| Formula | Symmetry | System | Functional | Remark | Result |
|---|---|---|---|---|---|
| MnRuIrGa | R3m | - | PBEsol+DMFT | - | largest lasting moment of a d shell in the paramagnet 3.228 μB; largest instantaneous moment of a d shell 3.465 μB |
| SrLaNiO₄ | Cmcm | Ti substituting for La (TiLa), 1 in 4 | r2SCAN | doubtful | substitution energy 0.34 eV |
| Sc₄AsSe₄ | I4/m | - | r2SCAN | - | lattice constant a 8.600 Å; lattice constant c 5.484 Å; density 4.673 g/cm³; mean distance to the nearest neighbour 2.659 Å; shortest distance between two atoms 2.616 Å |
| (100)-oriented Ba₄AsBr₅ surface | Immm | 9.7 Å film | r2SCAN | - | mean distance to the nearest neighbour 3.163 Å; distance between the film's outermost nuclei 7.751 Å; shortest distance between two atoms 3.029 Å |